Formula  Case  Functional  Remark  Result
Si2/Mo(110)  -  RPBE//rev-vdW-DF2  the same calculation in rev-vdW-DF2 missed its lab check  formation energy referenced to gas-phase SiH4 and H2 -1.87 eV
Si(001)-2x1:H  reaction SnCl4(g) + H* → SnCl3* + HCl(g) (exchange with a surface group; the two bonds swap partners) at a surface Si atom, A = 2.36 nm² per surface cell  ωB97M-V//r²SCAN+rVV10  not checked against measurements; a higher saddle may lie on the way; other bonds change too  activation energy with respect to the adsorbed reactant 1.34 eV; ΔE‡ measured from the infinitely separated reactants 0.86 eV; activation energy of the reverse reaction starting from the adsorbed products 1.51 eV; overall kinetic barrier for reaction and desorption (largest cumulative climb between any state and a later one) 1.34 eV
M-phase (P21/c) HfO2 (010) film with 6 layers of metal ions and vacuum on both sides  NH3 uptake: 1 per 26 Å² per face  one-shot HSE06 on r²SCAN+rVV10 orbitals and geometries  not checked against measurements  surface energy σ (mean of both faces, relative to the crystal and free NH3 at 0 K) 1.03 J m⁻²; excess energy over the bulk monoclinic (P21/c) polymorph and free NH3 molecules at 0 K 282.2 meV per cation; E_ads per NH3 on the clean slab (negative if exothermic) -0.663 eV
reaction Ti(CH3CH(CH2)CH3)(CH3)Cl2* → Ti(CH3C(CH2)CH3)(CH3)Cl2* + H* on Al-terminated γ-TiAl(110)  -  harmonic transition-state theory on optB88-vdW//rev-vdW-DF2  the same calculation in rev-vdW-DF2 missed its lab check on barriers; further bonds break past the saddle  log10(k_1/s⁻¹), forward step, T = 200 °C 4.9; log10(k_1/s⁻¹), forward step, T = 300 °C 6.4; log10(k_1/s⁻¹), forward step, T = 400 °C 7.4; log10 k_b (s⁻¹ per site, unit coverages) at 300 °C 6.9
the aqueous equilibrium [Hf(HPO4)(OH)2(H2O)3] ⇌ [Hf(HPO4)(OH)3(H2O)2]⁻ + H⁺  ligand, in any protonation state: phosphate  ωB97M-V/SMD//B3LYP-D4 with 12 explicit outer waters  this method missed its lab check; the method's mean absolute error on like measurements is 1.6 log units  acid dissociation exponent at 25 °C 4.0; Δ_rG⦵(25 °C) 22.7 kJ mol⁻¹
amorphous SiO2  one NH3 molecule, at one cell's bottleneck, in a ring of 12 Si and 12 O atoms, centred 2.2 Å from the nearest atom of the undisturbed glass, closest contact H to O 2.10 Å  r²SCAN+rVV10  a learned potential made the glass; a lower path may be missing  jump distance 3.8 Å; maximum net host-atom displacement Δr_max for the jump 0.3 Å; single-hop migration barrier from the shallower site (coarser settings) 0.60 eV; E_m of that single hop from its lower-energy site (coarser settings) 1.01 eV
the gas-phase reaction SiEt(NMe2)3 → Si(NMe2)3 + Et  -  r²SCAN-D4//PBE0-D3(BJ)  -  BDE_298 329.5 kJ mol⁻¹
the gas-phase dissociation ZnEt(OH) → Zn(OH) + C2H5  -  PBE0-D3(BJ)//ωB97X-D3(BJ)  not checked against measurements  bond dissociation energy at 0 K 2.85 eV